First-principles data

trigonal Al3Ga2InN6 in P3m1 ((11-20) biaxial strain, ε = -1.6%) was studied in PBEsol, where its calculated band gap equals 1.09 eV.